First-principles data

1. Na2CaSiSe4 (space group I-42m): DFT (r2SCAN) electron effective mass m* 0.26 m₀
2. Ni8Co4Fe (space group C2/m, No. 12): DFT (r2SCAN) average volume per atom 11 Å³ per atom
3. KRbSe5 (space group Cm, No. 8): DFT-LDA calculated min. direct gap 0.787 eV
4. C5H13Cl3N2Cd (space group P21, No. 4): SevenNet-0+D3(BJ) (machine-learned potential) average volume per atom 11 Å³ per atom
5. PuGe3 (space group Pm-3m, No. 221): PBEsol+SOC (remark: not the ground state) magnetic moment 1.0 Bohr magnetons per atom
6. niobium pentoxide (Nb2O5) (space group Pnma, No. 62): hybrid DFT (HSE06) calculated min. direct gap 4.573 eV, median optical transition energy 8.745 eV; vs experimental value: Nb2O5 (orthorhombic, Pbam): band gap 3.5 eV
7. indium monosulfide (InS) (space group Pnnm, No. 58), under uniaxial strain of +3% in the [100] direction: DFT (r2SCAN) direction-averaged hole mass mh (harmonic mean) 0.653 m₀, strain energy per atom 0.681 meV per atom, uniaxial stress (tension positive) 0.332 GPa
8. Li4Cu5 (space group I4/mmm): MACE-MPA-0 (machine-learned potential) (remark: without LO-TO splitting) ω_max(Γ) 447 1/cm
9. BaLuP2O8 (space group P-3m1), +1% biaxial strain in the (0001) plane: r²SCAN+D4 density of states within about 0.4 eV of the Fermi energy 0.790 states/eV per atom, strain energy per atom 1.554 meV per atom, avg. in-plane stress (+ = tension) 1.542 GPa
10. Sc3Rh4Zn (space group R-3m): DFT (r2SCAN) density of states within about 0.2 eV of the Fermi energy 0.283 states/eV per atom
11. ZnRh7 (space group Fm-3m, No. 225): WC (remark: doubtful) density of states within about 0.2 eV of the Fermi energy 1.204 states/eV per atom
12. Mg4RuCu3 (space group P4/mmm): DFT (PBEsol) formation energy from the elements 0.0 eV atom⁻¹
13. LuCoF5 (space group C2/c): PBEsol+DMFT largest long-lived d-shell local moment in the paramagnetic state 2.924 μ_B, maximum equal-time d-shell moment 2.937 μ_B
14. RuMn3Ti4 (space group Pmmm, No. 47), (001)-plane biaxial strain: -0.8%: PBEsol+DMFT largest long-lived d-shell local moment in the paramagnetic state 0.467 μ_B, maximum equal-time d-shell moment 1.976 μ_B, m*/m_band 1.388
15. Zn2Ge2PAs3 (space group P1, No. 1), P1 ordering: DFT (PBEsol) formation energy from the elements -0.1 eV atom⁻¹
16. MnCuBaS3 (space group P21/m, No. 11): DFT (r2SCAN) magnetic moment 0.7 Bohr magnetons per atom